{"formula": "Ir2Ga9", "sg": "Pc", "case": "193Ir Mössbauer spectrum", "xc": "r2SCAN", "mean isomer shift δ with respect to metallic iridium [mm/s]": -0.27}
{"formula": "Hf4Ir5Zn", "sg": "P4/mmm", "case": "193Ir Mössbauer spectrum", "xc": "r2SCAN", "mean isomer shift δ with respect to metallic iridium [mm/s]": 0.96}
{"formula": "MgIr5Al4", "sg": "P4/mmm", "case": "193Ir Mössbauer spectrum", "xc": "r2SCAN", "mean isomer shift δ with respect to metallic iridium [mm/s]": -0.42}
{"formula": "Fe2RhIr6", "sg": "P-1", "case": "193Ir Mössbauer spectrum", "xc": "r2SCAN", "mean isomer shift δ with respect to metallic iridium [mm/s]": 0.39}
{"formula": "Ir2RhW", "sg": "Amm2, No. 38", "case": "193Ir Mössbauer parameters", "xc": "r2SCAN", "mean isomer shift δ with respect to metallic iridium [mm/s]": 0.59}
{"formula": "Ga4PtIr3Ca2", "sg": "P-4m2, No. 115", "case": "193Ir Mössbauer parameters", "xc": "r2SCAN", "mean isomer shift δ with respect to metallic iridium [mm/s]": 0.64}
{"formula": "Zn6CuIr5", "sg": "Cmmm, No. 65", "case": "193Ir Mössbauer parameters", "xc": "r2SCAN", "mean isomer shift δ with respect to metallic iridium [mm/s]": -1.13}
{"formula": "SnIrU", "sg": "P-62m, No. 189", "case": "193Ir Mössbauer parameters", "xc": "r2SCAN", "mean isomer shift δ with respect to metallic iridium [mm/s]": 1.07}